Calculated properties

HfZr2Ni3Ga3 in Amm2 by r2SCAN → density of states within about 0.4 eV of the Fermi energy 0.405 states/eV per atom, energy relative to the composition-weighted average of HfNiGa and ZrNiGa in their P-62m forms 0.565 meV per atom
Al2MoNb3C2 in No. 156 by r2SCAN → density of states within about 0.2 eV of the Fermi energy 0.373 states/eV per atom
PtCo2 in No. 141, (001) facet, thickness t = 16.4 Å by MEAM (force field) → surface energy γ 2.5 J/m²
AgAuAl2O4 in P-6m2, (11-20) surface, 5.8 Å film by HSE12s → theoretical minimum direct energy gap 1.825 eV
Pt5S4Se3Te3 in No. 1, neutral Pt monovacancy (next to 2 S, 2 Se and 2 Te), 30-atom cell, chemical potentials of the pure elements by rVV10 (remark: doubtful: the cell, or its vacuum, may be too small for this result) → E_f 1.8 eV
Ga2TeS, Si substituting for Ga (next to 1 Ga, 1 S and 2 Te) in a sheet, 1 in 16 by WC (remark: doubtful: it includes the strain energy of another functional's geometry) → substitutional energy 1.2 eV
AlYMg in No. 194, (10-10) facet, thickness t = 4.4 Å by r2SCAN → surface energy γ 1.4 J/m²
CaNi4Al8 in C2/m, neutral Ni vacancy, 26-atom cell by HSE06 → density of states within about 0.4 eV of the Fermi energy 0.266 states/eV per atom